{"compound": "reaction MoO2F2(g) + CH3OH(g) → Mo(s) + CO2(g) + H2O(g) + 2 HF(g)", "method": "optB88-vdW//rev-vdW-DF2", "remark": "this method missed its lab check, putting depositions too far uphill", "reaction energy without zero-point or thermal corrections [eV]": 1.50, "thermodynamic driving force as ΔG of reaction at 200 °C, each gas at 1 bar [eV]": 0.29, "thermodynamic driving force as ΔG of reaction at 300 °C, each gas at 1 bar [eV]": 0.05, "thermodynamic driving force as ΔG of reaction at 400 °C, each gas at 1 bar [eV]": -0.19}
{"compound": "the reaction RuO4(g) + 4/5 Si2H6(g) → Ru(s) + 8/5 SiO(g) + 12/5 H2O(g)", "method": "optB88-vdW//rev-vdW-DF2", "remark": "this method missed its lab check, putting depositions too far uphill", "reaction energy without zero-point or thermal corrections [eV]": -4.23, "thermodynamic driving force as ΔG of reaction at 200 °C, each gas at 1 bar [eV]": -5.48, "thermodynamic driving force as ΔG of reaction at 300 °C, each gas at 1 bar [eV]": -5.80, "thermodynamic driving force as ΔG of reaction at 400 °C, each gas at 1 bar [eV]": -6.12}